crystal  symmetry  theory  result
monoclinic BiYO₂S  P2₁/m  r2SCAN  electron mass (along b) 0.56 m_e; electron mass (at 9° from [10−1]) 0.58 m_e; electron mass (at 2° from [101]) 2.9 m_e
tetragonal Tl₂Pt  I4/mcm  r2SCAN  nearest neighbours (Pt–Pt) 2.82 Å; nearest neighbours (Pt–Tl) 2.96 Å
rhombohedral NpIn₂CsBr₆  R3  r²SCAN+U  magnetisation 0.11 T
orthorhombic HfAg₂Cs₂Te₄  C222  r²SCAN+rVV10  energy above hull 0.0 meV/atom; cohesive energy 3.64 eV/atom; density 5.99 g/cm³; formation energy with spin-orbit coupling -0.904 eV/atom
hexagonal Be₅Hf  P6/mmm  r2SCAN  formation energy -0.25 eV/atom
monoclinic Ga₂PbBr₂Cl₂  C2/m  r²SCAN+rVV10  mean Bader basin volume (Pb) 24.2 Å³; mean Bader basin volume (Ga) 23.5 Å³; mean Bader basin volume (Br) 38.3 Å³; mean Bader basin volume (Cl) 31.1 Å³
K3LaTe2O9  P63/mmc  r2SCAN  hole mass (in the ab plane) 3.6 m_e; hole mass (along c) 6.2 m_e
Ti3TaZn  C2/m  r2SCAN  nearest neighbours (Zn–Zn) 2.56 Å; nearest neighbours (Ti–Zn) 2.68 Å; nearest neighbours (Ti–Ta) 2.75 Å